{"formula": "Hg2Ge2PAs3", "sg": "No. 5", "xc": "revTPSS", "remark": "doubtful: it includes the strain energy of another functional's geometry", "E_form [eV atom⁻¹]": 0.1}
{"formula": "copper germanium selenide (Cu2GeSe3)", "sg": "No. 36", "case": "(100) face, 11.7 Å film", "xc": "DFT-r2SCAN", "electron affinity χ [eV]": 4.3}
{"formula": "Pt3MnO8", "sg": "No. 166", "case": "2D sheet, 1 layer", "xc": "PBEsol+DMFT", "remark": "not the ground state", "largest lasting magnetic moment of any d shell in the paramagnetic regime [μB]": 3.007, "largest instantaneous d-electron local moment [μB]": 3.192}
{"formula": "AlIn2", "sg": "No. 15", "case": "(001) face, 6.7 Å film", "xc": "DFT-PBEsol", "E_vac − E_F [eV]": 4.1}
{"formula": "theta-manganese mononitride", "case": "Ni on the Mn site, 1 in 16", "xc": "r2SCAN+rVV10", "remark": "doubtful", "total spin moment per cell [μB]": 2.088}
{"formula": "Zn5Zr2Sc", "sg": "No. 139", "case": "(100) face, 11.1 Å film", "xc": "DFT-r2SCAN", "density of states within about 0.2 eV of the Fermi energy [states/eV per atom]": 0.692}
{"formula": "Pb2SrTe3", "sg": "No. 164", "xc": "DFT-PBEsol", "calculated maximum bandgap in the neighbourhood of the Fermi energy [eV]": 1.120, "calculated energy separation between the highest filled and lowest empty states [eV]": 1.120}
{"formula": "Au4Cu", "sg": "I4/mmm", "xc": "EAM (force field)", "remark": "without LO-TO splitting", "highest optical phonon frequency at Γ [cm⁻¹]": 178}
{"formula": "Sr2SbBr", "sg": "No. 141", "case": "(110) face, 9.2 Å film", "xc": "DFT-PBEsol", "surface energy [J/m²]": 0.6}
{"formula": "YSr4Se5", "sg": "No. 87", "case": "Hf on the Sr site, 1 in 16", "xc": "DFT-r2SCAN", "substitution energy E_sub [eV]": 3.7}
{"formula": "CoRu3", "sg": "No. 194", "case": "(10-10) face, 13.7 Å film", "xc": "DFT-PBEsol", "net magnetic moment μ [μB/atom]": 0.2}
{"formula": "ZnMgSrGe2", "sg": "No. 119", "case": "neutral Ge on the Zn site, 25-atom cell", "xc": "DFT-PBEsol", "density of states within about 0.4 eV of the Fermi energy [states/eV per atom]": 0.362}
{"formula": "Mn3Ga2Al", "sg": "Cmmm", "case": "neutral Mn vacancy (next to 4 Al, 4 Ga and 4 Mn), 36-atom cell", "xc": "DFT-r2SCAN", "mean radial displacement of the defect's first coordination shell (positive outward) [Å]": -0.016, "largest host-atom relaxation distance [Å]": 0.063}
{"formula": "CaAg2SiSe4", "sg": "I222", "case": "(100) surface, 3.5 Å film", "xc": "HISS", "remark": "doubtful: it includes the strain energy of another functional's geometry", "surface energy [J/m²]": 0.2}
{"formula": "Ca2Bi2Se5", "sg": "P-3m1", "case": "Mg substituting for Bi, 1 in 8", "xc": "SevenNet-0+D3(BJ) (machine-learned potential)", "substitution energy E_sub [eV]": -1.2}
{"formula": "Pt3Se4", "sg": "No. 166", "xc": "rVV10", "density of states within about 0.4 eV of the Fermi energy [states/eV per atom]": 0.373}
{"formula": "MnRbP", "sg": "No. 129", "case": "neutral vacant P site, 24-atom cell", "xc": "DFT-PBEsol", "mean radial displacement of the defect's first coordination shell (positive outward) [Å]": -0.022, "largest host-atom relaxation distance [Å]": 0.070}
{"formula": "Li2Ti2Pt2AlGa", "sg": "P4mm", "xc": "DFT-HSE06", "calculated E_gap [eV]": 0.0}
{"formula": "SrMo15", "sg": "R-3m", "case": "far pair", "xc": "DFT-r2SCAN", "density of states within about 0.4 eV of the Fermi energy [states/eV per atom]": 0.622}
{"formula": "ZnRuHf2", "sg": "No. 123", "xc": "DFT-PBEsol", "min. optical phonon freq. at Γ (imag. as negative) [cm⁻¹]": 88.88}
{"formula": "Zr2HfScN", "sg": "No. 10", "case": "Bi on the Sc site, 1 in 6", "xc": "DFT-HSE06", "remark": "doubtful: the cells may differ in a second way, such as a distortion that only some of them made, so their differences needn't come from the stated change", "density of states within about 0.4 eV of the Fermi energy [states/eV per atom]": 0.622}
{"formula": "Hf2Ti2SnS10", "case": "As substituting for S (next to 1 Sn and 2 Ti) in a sheet, 1 in 30", "xc": "DFT-HSE06", "calculated maximum bandgap in the neighbourhood of the Fermi energy [eV]": 0.710, "calculated energy separation between the highest filled and lowest empty states [eV]": 0.000}
{"formula": "SnGeBi2Te5", "sg": "R3m", "xc": "HISS", "calculated maximum bandgap in the neighbourhood of the Fermi energy [eV]": 0.501, "calculated energy separation between the highest filled and lowest empty states [eV]": 0.501}
{"formula": "Y8MgS4", "sg": "No. 12", "case": "neutral Mg on the Y site (site 1 of 2), 26-atom cell", "xc": "DFT-r2SCAN", "density of states within about 0.4 eV of the Fermi energy [states/eV per atom]": 0.687}